Computed values

[SOGGA11] trigonal Cs2CoS2F in P-3m1, No. 164 (remark: without LO-TO splitting): maximum zone-center phonon frequency (no LO-TO splitting) = 296 cm^-1
[HSE06] orthorhombic Ta2W2CN3 in Pmm2, No. 25 (remark: doubtful: it includes the strain energy of another functional's geometry): ΔE_f = -0.51 eV/atom